DFT results

* the gas-phase silylation Ru(C2H5)Cp(CO)2 + SiH4 → Ru(SiH3)Cp(CO)2 + C2H6: r²SCAN-D4//ωB97X-D3(BJ) (remark: not checked against measurements; part of the path wasn't followed, so the barrier may be higher) ΔH‡ (298 K, singlet path, vs. separated reactants) 133.1 kJ mol⁻¹